First-principles data

Within r2SCAN, Ga4SnO7 in Pmn21 (remark: without LO-TO splitting) is found to have a highest optical phonon frequency at Γ of 834 cm^-1.

Within r2SCAN, SrScO(AsO4) in No. 15 (remark: without LO-TO splitting) is found to have a highest optical phonon frequency at Γ of 859 cm^-1.